First-principles data

gaseous P2⁻, doublet, anion of: diphosphorus by ωB97X-D3(BJ) -> energy of zero-point vibrations 0.046 eV, vibrational constant ωe 741 cm-1
the reaction CH3C(CH3)N* → CH3C(CH2)N* + H* on W(110) by r²SCAN+rVV10//rev-vdW-DF2 (remark: not checked against measurements) -> surface reaction energy ΔE, each adsorbate in its own cell -0.90 eV
glassy InGaZnO4, Ga atom (neighbours O at 1.81, 1.83, 1.86 and 1.90 Å; nearest metal Zn at 2.93 Å; 3.64 Å from the defect) at interstitial H (charge +1; as a hydroxyl; nearest metals In at 2.6 Å, In at 2.7 Å, Ga at 3.0 Å, Ga at 3.0 Å and Zn at 3.4 Å) by r2SCAN meta-GGA (remark: not checked against measurements; a learned potential made the glass; without the cell's charged background, about 0.2 eV higher per unit of positive charge; with the core hole its sign may differ) -> Ga 1s BE shift (initial state only) vs. mean Ga BE of the defect-free film -0.12 eV, change in the atom's initial-state Ga 1s binding energy on introducing the defect -0.32 eV
oxidation of the Si–C bond in SiF3-CH3 (a cluster model of a low-k organosilicate dielectric) by aqueous H2SO5, stepwise oxidation mechanism, with 3 additional explicit waters, etchant as a preformed complex at 1 M by ωB97M-V/SMD//B3LYP-D4 (remark: this method missed its lab check; the change with temperature is unreliable; B3LYP-D4 and ωB97M-V disagree, so the saddle may be misplaced; probably too high, as this functional overestimates saddles with a long O-O bond) -> maximum Gibbs energy rise from the reactants or any minimum to a later transition state at 80 °C 169.4 kJ/mol, log10 of the Eyring rate constant per bond (s⁻¹) at 80 °C and 1 M preassociated etchant -12.2, maximum Gibbs energy rise from the reactants or any minimum to a later transition state at 130 °C 179.1 kJ/mol, log10 of the Eyring rate constant per bond (s⁻¹) at 130 °C and 1 M preassociated etchant -10.3
gas-phase dissociative electron attachment e⁻ + HfCl3(dmp) → HfCl2(dmp)⁻ + Cl, dmp: 3-dimethylaminopropyl by B2GP-PLYP-D3(BJ)//ωB97X-D3(BJ) (remark: not checked against measurements) -> 0 K thermochemical limit for the reaction 4.84 eV
vapor-phase SiF2 insertion into a bond of MoO2Br2 producing MoO2(SiBrF2)Br by transition-state theory with Eckart tunneling on ωB97M-V//ωB97X-D3(BJ) (remark: this method missed its lab check on rates; a lower saddle may exist; part of the path wasn't followed, so the barrier may be higher; may be far slower at low pressure) -> decadic logarithm of the reaction rate constant in cm³ per molecule per second at 100 °C in the high-pressure limit -15.4, decadic logarithm of the reaction rate constant in cm³ per molecule per second at 200 °C in the high-pressure limit -15.2, decadic logarithm of the reaction rate constant in cm³ per molecule per second at 300 °C in the high-pressure limit -15.1, decadic logarithm of the reaction rate constant in cm³ per molecule per second at 400 °C in the high-pressure limit -14.9
LaPd (Cmcm), monocrystalline, zero surface specularity, mean over crystallographic orientations by RPBE + a Boltzmann size-effect model (remark: not checked against measurements; its bulk resistivity comes from a calculation that missed its lab check) -> line resistivity at 295 K (5 nm CD, aspect ratio 1) 48.9 micro-ohm cm, line resistivity at 295 K (10 nm CD, aspect ratio 1) 34.5 micro-ohm cm, line resistivity at 295 K (20 nm CD, aspect ratio 1) 27.4 micro-ohm cm, line resistivity at 295 K (50 nm CD, aspect ratio 1) 23.5 micro-ohm cm
gas-phase reaction HfI4 + Si(O)(OSiH3)2 → Hf(OSiI(OSiH3)2)I3, second reactant: a molecular model of a silanone, which is an Si=O; surface modeled: silica by ωB97X-D3(BJ) -> ΔSr(T = 298 K, P = 1 bar) -169.8 J/(mol K), zero-point vibrational energy contribution to the heat of reaction 4.9 kJ/mol
the reaction Si2H6* → SiH3SiH2* + H* on Si-terminated C54-TiSi2(111) precovered with 8.8 Si per nm², 1.36 nm² cell by rev-vdW-DF2 (remark: not checked against measurements) -> surface reaction energy ΔE, each adsorbate in its own cell -0.63 eV
wz-AlN:Be,Hf with 4.17% Be and 4.17% Hf as percentages of all cation sites, fully relaxed Al44Be2Hf2N48 supercell, one special quasi-random structure by r²SCAN+rVV10 -> low-frequency dielectric constant for E ⊥ c, clamped cell 8.19, static relative permittivity εr along c at constant strain 9.84
gaseous Mo(CO)(PH3), name: carbonyl(phosphine)molybdenum by ωB97M-V//ωB97X-D3(BJ) (remark: not checked against measurements; a ground state's spin is unsure; spin-contaminated; the neutral has a lower form) -> electron affinity (vertical) 0.66 eV
gaseous CH3B(CH3)SiH3 by ωB97X-D3(BJ) -> dipole moment μ 1.39 D
H-atom loss on electron ionization of gaseous GaH3(AsH3) (products: GaH2(AsH3)⁺ + H + 2 e⁻) by PBE0-D3(BJ)//ωB97X-D3(BJ) (remark: not checked against measurements) -> 0 K thermochemical limit for the reaction 9.28 eV
low quartz (silicon dioxide), yttrium substitutional on silicon, charge 0, spin 1/2, about C1 symmetry, nucleus: O with 2 Si at 1.60 to 1.61 Å, 2.6 Å from the atom with the most spin by HSE06 hybrid DFT -> ¹⁷O Fermi contact term -2.29 MHz, A_dip(¹⁷O) (A∥ = A_iso + 2A_dip) -8.81 MHz, nuclear quadrupole coupling constant of ¹⁷O -5.25 MHz, asymmetry parameter of the electric-field-gradient (EFG) tensor 0.45, net spin within the atom's Voronoi cell 0.045 electrons, s contribution to the site's PAW-sphere spin magnetisation 0.001 electrons
monoclinic HfO2 (P21/c), interstitial Fe, charge +2, spin 2, about Ci symmetry, nucleus: Hf with 7 O at 2.04 to 2.22 Å, 2.99 Å from the atom with the most spin, mean of 2 alike by HSE06 hybrid DFT -> net spin within the atom's Voronoi cell -0.001 electrons, d contribution to the site's PAW-sphere spin magnetisation -0.002 electrons
c-elemental silicon, carbon interstitial defect neighboring a substitutional gallium impurity, M_tot = 1 μ_B at q = 0, M_tot = 0 μ_B at q = -1, metastable state at q = -1 by DD-r²SCAN (remark: such values missed their lab check) -> vertical absorption energy for exciting an electron from the defect at charge -1 to the conduction band 0.19 eV, vertical emission energy for radiative hole capture at charge state -1 0.96 eV, vertical valence-band-to-defect transition energy, initial charge 0 1.11 eV
adsorbed Ta(NH2)(HI)I3 on ε-TaN(10-11) (N termination) by r²SCAN+rVV10//rev-vdW-DF2 (remark: the same calculation in rev-vdW-DF2 missed its lab check; some starts fell apart, so it may be short-lived) -> formation energy taking Ta(s), HI(g), NH3(g) and H2(g) as the reference states -8.12 eV
Nb-substituted SrTiO3 perovskite (2 Nb replacing Ti, 1 Sr vacancy, 8-f.u. cell), stress-free P2 structure, lowest-energy arrangement identified by r²SCAN+rVV10 (remark: not checked against measurements) -> calculated energy gap 2.29 eV
[Sc(HO2)2(H2O)4]+ in water, dodecahedral, singlet, ligand bound by 2 O and 2 OH, protonated at coordinated O ×2; ligand, in any protonation state: peroxide by ωB97M-V/SMD//B3LYP-D4 with 12 explicit outer waters -> total intrinsic atomic orbital (IAO) charge on the outer waters 0.43 e
anatase-phase TiO2 in which 3 Ga and 3 Ta replace Ti atoms in a cell of 8 formula units, SQS, no configurational averaging, zero stress, space group: P1, axes: ideal anatase cell, a ≤ b by DFT-LDA (remark: not checked against measurements; includes local shifts around the defects) -> mean polar displacement Δ_Ti along a 0.046 angstrom, mean polar off-centring of titanium along the b axis 0.054 angstrom, mean polar off-centring of titanium along the c axis 0.049 angstrom, ionic polarization calculated from formal charges 7.5 μC/cm²
C-doped Σ7 (321)[-111] symmetric tilt grain boundary of fcc Cu, with 1.05 solute atoms per square nanometre by r2SCAN meta-GGA (remark: this method missed its lab check) -> ΔE_seg of the lowest-energy segregation site vs. the most stable bulk Cu site (negative = favourable) -0.70 eV
the reaction NH* + O* → OH* + N* on N/Ti-terminated TiN(100) by rev-vdW-DF2 (remark: not checked against measurements) -> surface reaction energy ΔE, each adsorbate in its own cell 0.90 eV
Ir(111)-(2×2) with 0.25 ML of O in fcc sites, surface O atom (bonded to 3 Ir, and to Al of the adsorbate; 0.1 Å above the adsorbate-free surface's top heavy atom) beside intact adsorbed AlMe2(OiPr), surface concentration Γ = 0.98 nm⁻² by r²SCAN ΔSCF on r²SCAN+rVV10 geometries (remark: its lab check passed, but had no case like this; at best metastable, as a reacted form is lower) -> O 1s core-electron binding energy (CEBE) from EF on a scale anchored to one measured line 530.47 eV
oxygen vacancy in 4:1:1 amorphous In-Ga-Zn oxide (In:Ga:Zn cation ratio), sample average by HSE06 + transition-state theory with r²SCAN prefactors (remark: a learned potential made the glass; not checked against measurements) -> log10(D [cm²/s]) (q = +2, T = 100 °C) -19.5, log10(D [cm²/s]) (q = +2, T = 200 °C) -15.6, log10(D [cm²/s]) (q = +2, T = 300 °C) -13.1, log10(D [cm²/s]) (q = +2, T = 400 °C) -11.4